Computed values

Formula; Space group; Case; Functional; Volume per atom [Å^3/atom]
BaCo₁₂Si₆; R3̄m, rhombohedral; treated as non-magnetic; r2SCAN; 12.9
Sr₃Ni₄In₄; I4̄3m, cubic; -; LDA; 21.1
CuGaTeS; Cc; -; r²SCAN+rVV10; 22.3
Ta₂BC; Pmmn, orthorhombic; -; r2SCAN; 11.2